| crystal | space group | theory | result |
|---|---|---|---|
| Pd8Zn2S | Immm | r2SCAN | unscreened Drude plasma energy 3.72 eV; smallest principal value of unscreened ħω_p 3.56 eV; −Re(ε)/Im(ε) at a wavelength of 633 nm 0.12; α_s (opaque sample) 40 %; luminous transmittance of a 10 nm thick film 23 %; spectral extent of optical hyperbolicity 0.00 eV |
| Ti3TaAl2C2 | P3m1 | r2SCAN | unscreened Drude plasma energy 3.25 eV; smallest principal value of unscreened ħω_p 2.14 eV; lowest-energy plasmon 17.34 eV; α_s (opaque sample) 49 %; luminous transmittance of a 10 nm thick film 31 %; spectral extent of optical hyperbolicity 0.00 eV |
| HfTi3As2P2 | P3m1 | r2SCAN | unscreened Drude plasma energy 2.64 eV; smallest principal value of unscreened ħω_p 2.01 eV; lowest-energy plasmon 19.63 eV; α_s (opaque sample) 47 %; luminous transmittance of a 10 nm thick film 27 %; spectral extent of optical hyperbolicity 0.00 eV |
| BaInSn4 | F-43m | r2SCAN | unscreened Drude plasma energy 3.63 eV; lowest-energy plasmon 11.92 eV; −Re(ε)/Im(ε) at a wavelength of 633 nm 0.92; α_s (opaque sample) 22 %; luminous transmittance of a 10 nm thick film 17 %; mean imaginary dielectric constant ε₂ due to interband transitions at wavelengths of 800 to 2500 nm 90 |